GGA-PBE run on Fe2CoNi (I-4m2), (100) surface, 7.0 Å film finished: surface energy = 2.34 J m⁻²
GGA-PBE run on CuBiOTe (P4/nmm) finished: V/N = 20.1 A^3/atom
GGA-PBE run on Al2NP(11-20) slab (P3m1), 12.2 Å film finished: surface energy = 0.13 J m⁻²
GGA-PBE run on WMoGeSi3 (P4mm), Pb substituting for Ge, 1 in 4 finished: average DOS within approximately ±0.4 eV of the Fermi level = 0.202 states/eV per atom